Computed values

at 0 K, r2SCAN run on vanadium antimonate (Cc) finished: largest clamped Pockels coefficient r = 35.69 pm/V, clamped n³r in the best direction = 675.5 pm/V, largest clamped n³r over the permittivity along the field = 14.78 pm/V
vdW-DF-cx run on BrGeSi (P-3m1) finished: calculated least direct gap = 0.94 eV
DFT-PBE run on Mn5Si3-type Si3Y5 finished: lowest plasma frequency of any direction = 1.68 eV, highest plasma frequency of any direction = 1.72 eV, root-mean-square Fermi velocity = 2.16 10⁵ m/s, resistivity times mean free path = 40.6 10⁻¹⁶ Ω m², resistivity times mean free path, along the best axis = 34.6 10⁻¹⁶ Ω m², resistivity times mean free path, along the worst axis = 44.5 10⁻¹⁶ Ω m²
DFT-r2SCAN run on Ac2CuRbSe3Te (Cmcm) finished: volume = 33.8 Å³ per atom
DFT-r2SCAN run on La2PbYb (P4/mmm) finished: formation energy = -0.46 eV per atom
DFT-r2SCAN run on Ac2La4O6Te3 (I4/mmm) finished: volume = 23.2 Å³ per atom
r2SCAN, of the electrons alone, at long wavelengths run on As3PdRbTh2 (P-6m2) finished: birefringence = 1.201, refractive index = 3.524
r2SCAN+rVV10 run on Li2S3Ti (Fddd) finished: formation energy = -1.56 eV per atom